r2SCAN predicts that ZrNiGa (P$\bar{6}$2m, hexagonal) has a n(Ga 4p) per atom summed over filled states of 2.5 and a Ga 4p-band center vs. E$_{F}$ (occupied states) of -2.99 eV. r2SCAN gives Sc$_{2}$Co$_{2}$Sn (Cmmm, orthorhombic) an E$_{form}$ of -0.39 eV per atom. r2SCAN+rVV10 gives C$_{12}$H$_{19}$N$_{5}$O$_{2}$ (P$\bar{1}$, triclinic) an effective mass of electrons of 5.90 m₀. r2SCAN gives Y$_{4}$Ni$_{3}$Ga (Pmm2, orthorhombic) a volume-specific absorption cross-section σ$_{abs}$/V of a small sphere in H₂O (400–700 nm) of 20 μm²/μm³ and a volume-specific absorption cross-section σ$_{abs}$/V of a small sphere in H₂O (700–1350 nm) of 5.3 μm²/μm³. r2SCAN predicts that La$_{3}$Ag$_{11}$ (Immm, orthorhombic) has a bulk modulus of 77 GPa. r2SCAN+rVV10 predicts that CaLa3Bi4 (Pm-3m) has an electronic density of states at the Fermi level N(E$_{F}$) of 0.57 per eV per atom. r2SCAN gives V$_{3}$W$_{2}$Mo$_{3}$ (Immm, orthorhombic) an electronic density of states at the Fermi level N(E$_{F}$) of 0.47 per eV per atom. r2SCAN gives Hf$_{4}$MoIr$_{3}$ (I4/mmm, tetragonal) a real relative permittivity (n² − k²) at 633 nm of 8.0 and an imaginary dielectric function ε$_{2}$(633 nm) of 22. r2SCAN predicts that Zr$_{6}$IrN (P$\bar{1}$, triclinic) has a Zr–N nearest-neighbor distance of 2.20 Å and a Zr–Ir nearest-neighbor distance of 2.66 Å. r2SCAN+rVV10 predicts that AgSn4Se5 (I4/m) has an electronic density of states at the Fermi level N(E$_{F}$) of 0.29 per eV per atom. r2SCAN gives SmRh$_{3}$Si$_{2}$ (P6/mmm, hexagonal) an E$_{form}$ of -1.09 eV per atom. r2SCAN gives SrTm$_{2}$O$_{4}$ (Pnma, orthorhombic) a ⟨q$_{Bader}$⟩(Sr) of 1.57 e, a ⟨q$_{Bader}$⟩(Tm) of 2.15 e and a ⟨q$_{Bader}$⟩(O) of -1.47 e. r2SCAN gives MgPd4Zn5 (P4/mmm) a reflectivity (450 nm) of 53 %, a reflectivity (550 nm) of 68 %, a reflectivity (633 nm) of 73 % and a reflectivity (650 nm) of 75 %. HSE06 predicts that diopside (CaMgSi2O6) (C2/c) has a calculated electronic band gap of 7.01 eV. r2SCAN gives BaAu$_{3}$Zn$_{2}$ (Cmcm, orthorhombic) a V/N of 21.7 Å³ per atom. r2SCAN+rVV10 gives Zr$_{2}$SeS$_{3}$ (C2/m, monoclinic) a n(Zr 4d) per atom summed over filled states of 2.6, a n(Se 4p) per atom summed over filled states of 4.5, a Se 4p-band center vs. VBM (occupied states) of -1.95 eV, a n(S 3p) per atom summed over filled states of 4.6 and a S 3p-band center vs. VBM (occupied states) of -2.55 eV.